We ran vdW-DF-C09 on MgCdZnO3 (space group P2_1) and found that its mean electron effective mass is 0.20 m_e.